Simulation summary

NaTlCdF6 (Imm2), ion: F, by: vacancy by the learned potential PET-MAD (on structures that it relaxed and DFT didn't) -> vacancy-mediated F migration barrier (MLIP) 0.08 eV, F vacancy migration barrier for 3D diffusion (machine-learning potential) 0.43 eV
Hg4SF6 (P4_2/nmc), ion: F, by: vacancy by the learned potential PET-MAD (on structures that it relaxed and DFT didn't) -> vacancy-mediated F migration barrier (MLIP) 0.27 eV, F vacancy migration barrier for 3D diffusion (machine-learning potential) 0.27 eV